DFT results

amorphous In-Ga-Zn-O (In:Ga:Zn = 2:2:1), O atom (bonded to 2 In and 1 Ga at 1.78 to 2.17 Å), pristine, quenched model 7 / LAK on r2SCAN geometries (remark: such values missed their lab check; a learned potential made the glass) / quadrupole coupling C_Q of ¹⁷O 4.35 MHz
polar orthorhombic (Pca21) ZrO2, lattice-matched to the polar phase's (111) plane under -2% biaxial strain, in its own preferred orientation by energy / r2SCAN+rVV10 / volume per cation site 33.11 Å³ / mean in-plane stress (positive if tensile) -8.4 GPa